DFT results

* YAlS3 (#148): HSE06 calculated Eg (direct) 3.19 eV, calculated band gap with SOC 2.96 eV
* Y7Au2Se2 (#44): r²SCAN elastic tensor component C11 106 GPa, elastic tensor component C12 57.6 GPa, elastic tensor component C13 45.4 GPa, elastic tensor component C22 113 GPa, elastic tensor component C23 40.5 GPa, elastic tensor component C33 99.6 GPa
* Tl2VBr5 (#63): r2SCAN+U+rVV10 volume per atom 32.0 Å^3/atom
* Zr3Ti2Sb3 (#193): r²SCAN (remark: With all its spins parallel, the crystal lies 1.4 meV per spin above this order in r2SCAN, which is far less than in the model. So its spins don't follow the model, and none of these values can be relied on) TN 126 K, mean-field estimate of the ordering temperature 185 K, Weiss constant θ -15 K, bandwidth of spin-wave excitations 172 meV, maximum spin wave speed c_max 41 km/s, slowest magnon speed 29 km/s
* NiAs2O4 (#135): r2SCAN+U K0 72 GPa
* FrPu2F8 (C2/m): r²SCAN plutonium site moment 4.02 μB
* Ga8BiAs7 (#216): GW (G0W0 from HSE06) quasiparticle weight at the valence band maximum 0.78, quasiparticle renormalization factor Z at the CBM 0.78
* Sc4RhCu2Ag (#166): r²SCAN electric field gradient Vzz at Rh 2.70 ×10²¹ V/m², Rh-site field-gradient asymmetry parameter 0.00, electric field gradient Vzz at Cu -0.33 ×10²¹ V/m², Cu-site field-gradient asymmetry parameter 0.00, Cu NQCC (absolute value) 1.75 MHz, maximum copper nuclear quadrupole resonance (NQR) frequency 0.873 MHz
* Ca2PuHfN4 (#10): r²SCAN magnitude of ms(Pu) with SOC 3.43 μB, net spin magnetic moment including spin–orbit interaction 3.83 μB per formula unit
* Mg3Ni2Si (#227): r²SCAN NN Ni–Si separation 2.41 angstrom, NN Mg–Ni separation 2.71 angstrom
* Sr2Eu(AsO4)2 (#166): r²SCAN interband transition threshold 6.44 eV, solar absorptance of an opaque sample 90 %, daylight transmission at 10 nm thickness 95 %, hyperbolic window width 0.00 eV, average interband contribution to Im(ε) in the 800–2500 nm range 0.05
* Sr3In2P4 (Pnnm): r2SCAN+rVV10 pressure derivative of the band gap 30.7 meV/GPa, calculated band-gap deformation potential dE_g/d ln V -1.41 eV, calculated logarithmic volume derivative of the minimum direct bandgap -1.41 eV, inverse volume compressibility 46.1 GPa
* Ni2Rh5Ir2 (#2): r²SCAN nearest-neighbour spacing d(Ir–Ir) 2.61 angstrom, NN Ni–Rh separation 2.61 angstrom, NN Rh–Ir separation 2.62 angstrom, nearest-neighbour spacing d(Rh–Rh) 2.65 angstrom
* Rb3Sc2ThTe6 (C2/m): r2SCAN+rVV10 volume per atom 35.1 Å^3/atom
* Ca2NbPt3Ge4 (#115): r²SCAN bare plasma frequency ωpl 3.34 eV, vF,rms 4.56 ×10⁵ m/s, λ × ρ0 23.0 ×10⁻¹⁶ Ω m², min. plasma freq. 1.11 eV, maximum plasma frequency 4.02 eV, resistivity × MFP along the best axis 16.3 ×10⁻¹⁶ Ω m²
* CaMnO2 (#166): HSE06 calculated Eg (direct) 4.16 eV
* Sr2MgPd3Ga4 (#115): r²SCAN average Bader volume of Sr 18.9 Å³, average Bader volume of Mg 7.4 Å³, average Bader volume of Pd 25.5 Å³, average Bader volume of Ga 21.4 Å³
* CaMgIn2Cl6 (R-3): r2SCAN+rVV10 shifted to the HSE06 gap long-wavelength refractive index 1.93, ε_inf 3.73, real refractive index (589 nm) 1.99, birefringence in the long-wavelength limit 0.009, refractive-index anisotropy at 589 nm 0.006, Abbe's number 21
* C28H29ClCuN3O4 (#1): r2SCAN + spin-orbit coupling valence-band spin splitting 1 meV, spin splitting of the conduction band 0.00 meV
* K3Ag3Nb2S8 (#15): r2SCAN+rVV10 volume per atom 26.8 Å^3/atom
* La2FeAgC (P4/mmm): r²SCAN average Bader volume of La 23.0 Å³, average Bader volume of Fe 18.6 Å³, average Bader volume of Ag 30.0 Å³, average Bader volume of C 14.9 Å³
* Ho3(SeO3)4F (#186): r²SCAN (remark: 4f levels left out) energy above the hull (EAH) 0.0 meV/atom, calculated density 5.47 g/cm³
* SmMn4Al8 (#139): r²SCAN (remark: With all its spins parallel, the crystal lies 14 meV per spin above this order in r2SCAN, which is far less than in the model. So its spins don't follow the model, and none of these values can be relied on) average spin moment ms per Mn site including the moments it induces 2.62 μB
* CsK2Br3 (#164): r2SCAN+rVV10 electron density-of-states effective mass 0.39 m₀, effective density of states in the conduction band at 300 K 6.1e+18 per cm³, gap to the next-higher conduction band 1.23 eV, mh* 3.7 m₀, valence-band density-of-states effective mass 4.3 m₀, valence-band effective DOS at 300 K 2.2e+20 per cm³
* CrSbS3 (#62): r2SCAN+rVV10 B/G 1.51, vl 4.58 km/s, shear wave velocity 2.71 km/s, vm 3.01 km/s, Debye temperature θD 328 K, minimum lattice thermal conductivity 0.75 W/(m·K)
* TaV2Te6 (#12): r2SCAN+rVV10 maximum integrated spin magnetization within an atomic sphere 1.74 μB
* Mg4ZnO4(OH)2 (#164): r2SCAN+rVV10 zinc 3d occupation number per atom 9.9, zinc 3d band centre (filled states only, valence band top at zero) -4.23 eV, oxygen 2p occupation number per atom 5.4, oxygen 2p band centre (filled states only, valence band top at zero) -2.53 eV, hydrogen 1s occupation number per atom 0.3, hydrogen 1s band centre (filled states only, valence band top at zero) -6.61 eV
* C7H4Cl2O (#14): r2SCAN+rVV10 chlorine 3p occupation number per atom 5.0, chlorine 3p band centre (filled states only, valence band top at zero) -2.97 eV
* MgIr2Ga2 (#127): r²SCAN shear modulus μ 62.2 GPa, Young's modulus (Y) 167 GPa, Poisson coefficient 0.34, calculated density 11.9 g/cm³, inverse volume compressibility 179 GPa, universal anisotropy index (5G_V/GR + KV/KR − 6) 0.58
* Ti3Pd (Pm-3n): r²SCAN bare intraband plasma frequency ħω_p 3.14 eV, smallest principal value of unscreened ħω_p 3.04 eV, first (lowest) plasmon energy 10.22 eV, −Re(ε)/Im(ε) at a wavelength of 633 nm 0.50, solar absorptance of an opaque sample 36 %, daylight transmission at 10 nm thickness 24 %
* Ni7Si3 (C2/m): r²SCAN elastic tensor component C46 8.3 GPa
* Cr3Si-type Mo3Sn: r²SCAN lightness in the CIE L*a*b* color space 82, CIELAB a* -3, b* 1, CIELAB chroma C* 3